{"formula": "ScTiPbN", "sg": "P-3m1", "xc": "HSE06", "lowest optical phonon at the zone centre (negative if imaginary) [cm⁻¹]": 44.02}
{"formula": "Zn2Hg3Te5", "sg": "I-4m2", "xc": "r2SCAN", "volume [Å³ per atom]": 32.6}